DFT results

Mg3Rh4Ga [P4/mmm] / MACE-MPA-0 (machine-learned potential) / formation energy: -0.58 eV atom⁻¹
ScAgS2 [P3m1] / HSE06 hybrid DFT / formation energy: -1.43 eV atom⁻¹
CrIr4 [I4/m] / RPA@PBEsol (remark: doubtful: it includes the strain energy of another functional's geometry) / formation energy: -0.15 eV atom⁻¹
Au5Cu3 [P4/mmm] / r2SCAN+SOC / formation energy: -0.06 eV atom⁻¹